Computed values

Formula & Space group & Method & Result \\
\hline
AgGa$_{4}$ & #63 & DFT (r2SCAN) & Fermi-level DOS projected onto Ag 4d orbitals (per eV per Ag atom) 0.053; Fermi-level DOS projected onto Ga 4s orbitals (per eV per Ga atom) 0.053; Fermi-level DOS projected onto Ga 4p orbitals (per eV per Ga atom) 0.28 \\
ScRhCuIn & F-43m & DFT (r2SCAN) & Fermi-level DOS projected onto Sc 3d orbitals (per eV per Sc atom) 0.66; Fermi-level DOS projected onto Rh 4d orbitals (per eV per Rh atom) 0.56; Fermi-level DOS projected onto Cu 3d orbitals (per eV per Cu atom) 0.13; Fermi-level DOS projected onto In 5s orbitals (per eV per In atom) 0.054; Fermi-level DOS projected onto In 5p orbitals (per eV per In atom) 0.51 \\
BiLa$_{3}$Te$_{2}$ & #164 & r2SCAN+rVV10 & Fermi-level DOS projected onto La 5d orbitals (per eV per La atom) 0.75; Fermi-level DOS projected onto La 4f orbitals (per eV per La atom) 0.17; Fermi-level DOS projected onto Bi 6s orbitals (per eV per Bi atom) 0.003; Fermi-level DOS projected onto Bi 6p orbitals (per eV per Bi atom) 0.083; Fermi-level DOS projected onto Te 5s orbitals (per eV per Te atom) 0.004; Fermi-level DOS projected onto Te 5p orbitals (per eV per Te atom) 0.062 \\
MnTa$_{2}$V & #123 & DFT (r2SCAN) & Fermi-level DOS projected onto Ta 5d orbitals (per eV per Ta atom) 0.44; Fermi-level DOS projected onto V 3d orbitals (per eV per V atom) 1.00; Fermi-level DOS projected onto Mn 3d orbitals (per eV per Mn atom) 0.43 \\
CuNb$_{2}$P & #11 & DFT (r2SCAN) & Fermi-level DOS projected onto Nb 4d orbitals (per eV per Nb atom) 0.53; Fermi-level DOS projected onto Cu 3d orbitals (per eV per Cu atom) 0.082; Fermi-level DOS projected onto P 3p orbitals (per eV per P atom) 0.032 \\
BaPt3Ge3 & Pm-3n & DFT (r2SCAN) & Fermi-level DOS projected onto Ba 5d orbitals (per eV per Ba atom) 0.56; Fermi-level DOS projected onto Pt 5d orbitals (per eV per Pt atom) 0.26; Fermi-level DOS projected onto Ge 4s orbitals (per eV per Ge atom) 0.060; Fermi-level DOS projected onto Ge 4p orbitals (per eV per Ge atom) 0.51 \\
In$_{3}$LaZn & #119 & DFT (r2SCAN) & Fermi-level DOS projected onto La 5d orbitals (per eV per La atom) 0.46; Fermi-level DOS projected onto La 4f orbitals (per eV per La atom) 0.15; Fermi-level DOS projected onto Zn 3d orbitals (per eV per Zn atom) 0.006; Fermi-level DOS projected onto In 5s orbitals (per eV per In atom) 0.038; Fermi-level DOS projected onto In 5p orbitals (per eV per In atom) 0.16 \\
ordered Mg$_{0.75}$Zn$_{0.25}$Zr$_{3}$ & #123 & DFT (r2SCAN) & Fermi-level DOS projected onto Zr 4d orbitals (per eV per Zr atom) 0.95; Fermi-level DOS projected onto Zn 3d orbitals (per eV per Zn atom) 0.013 \\
BaCuAl & P4/nmm & r2SCAN+rVV10 & Fermi-level DOS projected onto Ba 5d orbitals (per eV per Ba atom) 0.80; Fermi-level DOS projected onto Cu 3d orbitals (per eV per Cu atom) 0.092; Fermi-level DOS projected onto Al 3p orbitals (per eV per Al atom) 0.47 \\
Ba4Sr5 & P63/mcm & DFT (r2SCAN) & Fermi-level DOS projected onto Ba 5d orbitals (per eV per Ba atom) 0.64; Fermi-level DOS projected onto Sr 4d orbitals (per eV per Sr atom) 0.54 \\
AlGaSc$_{4}$Zn$_{2}$ & #166 & DFT (r2SCAN) & Fermi-level DOS projected onto Sc 3d orbitals (per eV per Sc atom) 1.03; Fermi-level DOS projected onto Zn 3d orbitals (per eV per Zn atom) 0.017; Fermi-level DOS projected onto Ga 4s orbitals (per eV per Ga atom) 0.011; Fermi-level DOS projected onto Ga 4p orbitals (per eV per Ga atom) 0.066; Fermi-level DOS projected onto Al 3p orbitals (per eV per Al atom) 0.065 \\
AcNiZn & #187 & DFT (r2SCAN) & Fermi-level DOS projected onto Ac 6d orbitals (per eV per Ac atom) 0.76; Fermi-level DOS projected onto Ac 5f orbitals (per eV per Ac atom) 0.14; Fermi-level DOS projected onto Ni 3d orbitals (per eV per Ni atom) 0.40; Fermi-level DOS projected onto Zn 3d orbitals (per eV per Zn atom) 0.008 \\
Ga$_{2}$Ge$_{2}$Y & #164 & DFT (r2SCAN) & Fermi-level DOS projected onto Y 4d orbitals (per eV per Y atom) 0.38; Fermi-level DOS projected onto Ga 4s orbitals (per eV per Ga atom) 0.12; Fermi-level DOS projected onto Ga 4p orbitals (per eV per Ga atom) 0.13; Fermi-level DOS projected onto Ge 4s orbitals (per eV per Ge atom) 0.027; Fermi-level DOS projected onto Ge 4p orbitals (per eV per Ge atom) 0.12 \\
Co$_{4}$PtSc$_{5}$ & #123 & DFT (r2SCAN) & Fermi-level DOS projected onto Sc 3d orbitals (per eV per Sc atom) 0.30; Fermi-level DOS projected onto Co 3d orbitals (per eV per Co atom) 0.14; Fermi-level DOS projected onto Pt 5d orbitals (per eV per Pt atom) 0.14 \\
BiIn$_{4}$Mg & #63 & DFT (r2SCAN) & Fermi-level DOS projected onto In 5s orbitals (per eV per In atom) 0.11; Fermi-level DOS projected onto In 5p orbitals (per eV per In atom) 0.43; Fermi-level DOS projected onto Bi 6s orbitals (per eV per Bi atom) 0.047; Fermi-level DOS projected onto Bi 6p orbitals (per eV per Bi atom) 0.42 \\
FrInTe & #63 & r2SCAN+rVV10 & Fermi-level DOS projected onto In 5s orbitals (per eV per In atom) 0.047; Fermi-level DOS projected onto In 5p orbitals (per eV per In atom) 0.034; Fermi-level DOS projected onto Te 5s orbitals (per eV per Te atom) 0.001; Fermi-level DOS projected onto Te 5p orbitals (per eV per Te atom) 0.025 \\
Ag$_{4}$AlAu$_{7}$ & #164 & DFT (r2SCAN) & Fermi-level DOS projected onto Ag 4d orbitals (per eV per Ag atom) 0.040; Fermi-level DOS projected onto Au 5d orbitals (per eV per Au atom) 0.084; Fermi-level DOS projected onto Al 3p orbitals (per eV per Al atom) 0.27 \\
Mg4TiZn5 & P4/mmm & DFT (r2SCAN) & Fermi-level DOS projected onto Ti 3d orbitals (per eV per Ti atom) 1.41; Fermi-level DOS projected onto Zn 3d orbitals (per eV per Zn atom) 0.008 \\
La12AlGe5 & Immm & DFT (r2SCAN) & Fermi-level DOS projected onto La 5d orbitals (per eV per La atom) 0.85; Fermi-level DOS projected onto La 4f orbitals (per eV per La atom) 0.076; Fermi-level DOS projected onto Al 3p orbitals (per eV per Al atom) 0.19; Fermi-level DOS projected onto Ge 4s orbitals (per eV per Ge atom) 0.011; Fermi-level DOS projected onto Ge 4p orbitals (per eV per Ge atom) 0.16 \\
AuVZn & #63 & DFT (r2SCAN) & Fermi-level DOS projected onto V 3d orbitals (per eV per V atom) 1.13; Fermi-level DOS projected onto Au 5d orbitals (per eV per Au atom) 0.11; Fermi-level DOS projected onto Zn 3d orbitals (per eV per Zn atom) 0.012 \\
B$_{2}$MnRh$_{5}$Sc$_{2}$ & #127 & DFT (r2SCAN) & Fermi-level DOS projected onto Sc 3d orbitals (per eV per Sc atom) 0.27; Fermi-level DOS projected onto Mn 3d orbitals (per eV per Mn atom) 0.25; Fermi-level DOS projected onto Rh 4d orbitals (per eV per Rh atom) 0.35; Fermi-level DOS projected onto B 2p orbitals (per eV per B atom) 0.21 \\
Pd$_{4}$Sc$_{3}$Zn$_{4}$ & #71 & DFT (r2SCAN) & Fermi-level DOS projected onto Sc 3d orbitals (per eV per Sc atom) 0.94; Fermi-level DOS projected onto Pd 4d orbitals (per eV per Pd atom) 0.12; Fermi-level DOS projected onto Zn 3d orbitals (per eV per Zn atom) 0.008 \\
C$_{3}$Ga$_{3}$Mn$_{4}$Mo$_{2}$ & #15 & DFT (r2SCAN) & Fermi-level DOS projected onto Mo 4d orbitals (per eV per Mo atom) 0.79; Fermi-level DOS projected onto Mn 3d orbitals (per eV per Mn atom) 0.47; Fermi-level DOS projected onto Ga 4s orbitals (per eV per Ga atom) 0.026; Fermi-level DOS projected onto Ga 4p orbitals (per eV per Ga atom) 0.15; Fermi-level DOS projected onto C 2p orbitals (per eV per C atom) 0.083 \\
AgCo$_{6}$La$_{12}$ & #204 & DFT (r2SCAN) & Fermi-level DOS projected onto La 5d orbitals (per eV per La atom) 0.80; Fermi-level DOS projected onto La 4f orbitals (per eV per La atom) 0.081; Fermi-level DOS projected onto Co 3d orbitals (per eV per Co atom) 0.63; Fermi-level DOS projected onto Ag 4d orbitals (per eV per Ag atom) 0.028 \\